r2SCAN meta-GGA run on amorphous oxide of In and Ga in the atomic ratio 1:1, O atom (of a hydroxyl; neighbours Ga at 1.90 Å (which has 5 O), In at 2.08 Å (5 O); H at 0.966 Å; 0.97 Å from the defect) at interstitial H (charge +1; as a hydroxyl; nearest metals In at 2.5 Å, Ga at 2.5 Å, Ga at 2.7 Å, Ga at 3.1 Å and Ga at 3.1 Å) (remark: not checked against measurements; a learned potential made the glass; includes a lasting rearrangement of the glass; without the cell's charged background, about 0.2 eV higher per unit of positive charge; with the core hole its sign may differ) finished: O 1s XPS binding energy shift (initial-state approximation) referenced to the mean of all O sites in the defect-free film = 0.90 eV, change in the atom's initial-state O 1s binding energy on introducing the defect = 0.71 eV
r2SCAN meta-GGA run on amorphous In-Ga oxide (In:Ga = 1:5), O atom (bonded to 3 Ga; 2.77 Å from the defect) at an O vacancy (charge 0; the missing O was bonded to 3 Ga; nearest metals Ga at 1.4 Å, Ga at 1.7 Å, Ga at 2.1 Å, Ga at 3.1 Å and Ga at 3.6 Å) (remark: not checked against measurements; a learned potential made the glass; with the core hole its sign may differ) finished: O 1s XPS binding energy shift (initial-state approximation) referenced to the mean of all O sites in the defect-free film = 0.25 eV, change in the atom's initial-state O 1s binding energy on introducing the defect = 0.03 eV
r2SCAN meta-GGA run on amorphous Ga2O3 (a-Ga2O3), O atom (bonded to 3 Ga; 3.64 Å from the defect) at interstitial H (charge -1; as H on metal; nearest metals Ga at 1.6 Å, Ga at 2.8 Å, Ga at 2.9 Å, Ga at 3.0 Å and Ga at 3.2 Å) (remark: not checked against measurements; a learned potential made the glass; usually not the lowest form at this charge; without the cell's charged background, about 0.2 eV higher per unit of positive charge; with the core hole its sign may differ) finished: O 1s XPS binding energy shift (initial-state approximation) referenced to the mean of all O sites in the defect-free film = -0.06 eV, change in the atom's initial-state O 1s binding energy on introducing the defect = -0.04 eV
r2SCAN meta-GGA run on amorphous oxide of Ga and Zn in the atomic ratio 1:1, O atom (bonded to 2 Ga and 1 Zn; 3.25 Å from the defect) at interstitial H (charge -1; as a hydroxyl; nearest metals Zn at 2.4 Å, Zn at 2.5 Å, Ga at 2.6 Å, Zn at 2.7 Å and Ga at 2.9 Å) (remark: not checked against measurements; a learned potential made the glass; metals trap two of the electrons; without the cell's charged background, about 0.2 eV higher per unit of positive charge; with the core hole its sign may differ) finished: O 1s XPS binding energy shift (initial-state approximation) referenced to the mean of all O sites in the defect-free film = -0.17 eV, change in the atom's initial-state O 1s binding energy on introducing the defect = -0.02 eV
r2SCAN meta-GGA run on amorphous InGaZnO4 of low density (5.53 g/cm³), O atom (bonded to 2 Ga and 1 Zn; 3.31 Å from the defect) at two interstitial H from a split H2 (charge 0; as one H on metal and a hydroxyl; the metals nearest to either H are Zn at 1.7 Å, Zn at 1.7 Å, Zn at 2.3 Å, Ga at 2.4 Å and Ga at 2.6 Å) (remark: not checked against measurements; a learned potential made the glass; with the core hole its sign may differ) finished: O 1s XPS binding energy shift (initial-state approximation) referenced to the mean of all O sites in the defect-free film = -0.34 eV, change in the atom's initial-state O 1s binding energy on introducing the defect = -0.08 eV
r2SCAN meta-GGA run on amorphous oxide of In and Ga in the atomic ratio 1:2, O atom (bonded to 2 In and 1 Ga; 2.77 Å from the defect) at interstitial H (charge -1; as H on metal; nearest metals Ga at 1.6 Å, Ga at 2.0 Å, Ga at 2.9 Å, Ga at 3.0 Å and In at 3.1 Å) (remark: not checked against measurements; a learned potential made the glass; usually not the lowest form at this charge; without the cell's charged background, about 0.2 eV higher per unit of positive charge; with the core hole its sign may differ) finished: O 1s XPS binding energy shift (initial-state approximation) referenced to the mean of all O sites in the defect-free film = -0.47 eV, change in the atom's initial-state O 1s binding energy on introducing the defect = -0.19 eV
r2SCAN meta-GGA run on In-Ga-Zn oxide (amorphous, 1:4:1 metal atomic ratio), O atom (bonded to 2 Ga and 1 Zn; 2.26 Å from the defect) at interstitial H (charge +1; as a hydroxyl; nearest metals Ga at 2.4 Å, Ga at 2.6 Å, In at 2.6 Å, Zn at 2.8 Å and In at 3.3 Å) (remark: not checked against measurements; a learned potential made the glass; includes a lasting rearrangement of the glass; without the cell's charged background, about 0.2 eV higher per unit of positive charge; with the core hole its sign may differ) finished: O 1s XPS binding energy shift (initial-state approximation) referenced to the mean of all O sites in the defect-free film = -0.04 eV, change in the atom's initial-state O 1s binding energy on introducing the defect = -0.01 eV
r2SCAN meta-GGA run on amorphous In-Zn oxide (In:Zn = 1:1), O atom (bonded to 2 In and 2 Zn; 3.67 Å from the defect) at an O vacancy (charge +2; the missing O was bonded to 2 In and 2 Zn; nearest metals Zn at 2.1 Å, Zn at 2.2 Å, In at 2.3 Å, In at 2.8 Å and In at 3.3 Å) (remark: not checked against measurements; a learned potential made the glass; without the cell's charged background, about 0.2 eV higher per unit of positive charge; with the core hole its sign may differ) finished: O 1s XPS binding energy shift (initial-state approximation) referenced to the mean of all O sites in the defect-free film = 0.53 eV, change in the atom's initial-state O 1s binding energy on introducing the defect = 0.11 eV
r2SCAN meta-GGA run on amorphous In-Ga-Zn oxide (In:Ga:Zn = 3:2:1), O atom (bonded to 2 In and 1 Ga; to 3 In and 1 Ga without the defect; 3.83 Å from the defect) at an O vacancy holding one H (charge -1; as H on metal; the missing O was bonded to 2 In and 2 Ga; nearest metals Ga at 1.6 Å, Ga at 1.7 Å, In at 2.5 Å, In at 2.9 Å and In at 3.5 Å) (remark: not checked against measurements; a learned potential made the glass; metals trap two of the electrons, and in HSE06 such forms are almost never as stable as charge +1; includes a lasting rearrangement of the glass; without the cell's charged background, about 0.2 eV higher per unit of positive charge; with the core hole its sign may differ) finished: O 1s XPS binding energy shift (initial-state approximation) referenced to the mean of all O sites in the defect-free film = -0.17 eV, change in the atom's initial-state O 1s binding energy on introducing the defect = -0.32 eV
r2SCAN meta-GGA run on amorphous oxide of Ga and Zn in the atomic ratio 1:5, O atom (neighbours Ga at 1.88 Å (which has 4 O), Zn at 1.93 Å (4 O), Zn at 2.09 Å (4 O), Zn at 2.10 Å (4 O); 1.54 Å from the defect) at an O vacancy (charge +2; the missing O was bonded to 1 Ga and 3 Zn; nearest metals Zn at 1.8 Å, Zn at 2.1 Å, Zn at 2.3 Å, Ga at 2.5 Å and Zn at 3.2 Å) (remark: not checked against measurements; a learned potential made the glass; without the cell's charged background, about 0.2 eV higher per unit of positive charge; with the core hole its sign may differ) finished: O 1s XPS binding energy shift (initial-state approximation) referenced to the mean of all O sites in the defect-free film = 0.72 eV, change in the atom's initial-state O 1s binding energy on introducing the defect = 0.93 eV
r2SCAN meta-GGA run on amorphous oxide of In and Zn in the atomic ratio 1:2, O atom (bonded to 1 In and 3 Zn; 3.25 Å from the defect) at interstitial H (charge +1; as a hydroxyl; nearest metals Zn at 2.3 Å, Zn at 2.4 Å, Zn at 2.6 Å, Zn at 2.6 Å and Zn at 2.6 Å) (remark: not checked against measurements; a learned potential made the glass; without the cell's charged background, about 0.2 eV higher per unit of positive charge; with the core hole its sign may differ) finished: O 1s XPS binding energy shift (initial-state approximation) referenced to the mean of all O sites in the defect-free film = 0.52 eV, change in the atom's initial-state O 1s binding energy on introducing the defect = 0.22 eV
r2SCAN meta-GGA run on In-Ga-Zn oxide (amorphous, 1:3:2 metal atomic ratio), O atom (bonded to 1 In and 2 Ga; 2.91 Å from the defect) at an O vacancy holding one H (charge +1; as H on metal; the missing O was bonded to 2 Ga and 1 Zn; nearest metals Ga at 1.8 Å, Ga at 1.9 Å, Zn at 2.2 Å, Ga at 2.9 Å and Zn at 3.4 Å) (remark: not checked against measurements; a learned potential made the glass; without the cell's charged background, about 0.2 eV higher per unit of positive charge; with the core hole its sign may differ) finished: O 1s XPS binding energy shift (initial-state approximation) referenced to the mean of all O sites in the defect-free film = -0.16 eV, change in the atom's initial-state O 1s binding energy on introducing the defect = 0.12 eV